DFT results

CaTiO₃ in its perovskite form, (110) film clamped to the lattice of SrRuO3, space group Pna21 by r²SCAN+rVV10 (remark: not checked against measurements) -> mean bond length of Ca 2.480 Å, shortest bond of Ca 2.337 Å, effective coordination number of Ca 7.6, largest displacement of Ca from its ideal site 0.29 Å, mean bond length of Ti 1.956 Å, shortest bond of Ti 1.867 Å